{"formula": "Tl knocked out of GaAs at −1.72% strain", "xc": "PBEsol", "Frenkel-pair formation energy EFP [eV]": 4.78, "relaxation volume of the defect pair [Å^3]": -6.88}
{"formula": "zinc-doped GaAs (10^20.56 cm⁻³) codoped with tellurium (10^20.1 cm⁻³) and grown at T = 1000 °C with anion share 0.6", "xc": "VASP (PBEsol)", "log10 hole carrier concentration (cm-3)": 20.38, "log10 of the number of compensating elementary charges per cm³": 19.63, "log10 concentration at the solubility limit (at./cm³)": 17.33, "chemical-potential supersaturation [eV]": -0.159}
{"formula": "GaAs (dopant: Be, doping density: 10^19.28/cm³, growth: 550 °C at anion share 0.7)", "xc": "Our DFT code (r2SCAN)", "remark": "in holes, at the solubility limit", "log₁₀ of the upper limit on doping in cm⁻³": 20.22}
{"formula": "Ca3NF3", "sg": "Pm-3m", "xc": "r2SCAN+rVV10", "ΔEf [eV atom⁻¹]": -3.12}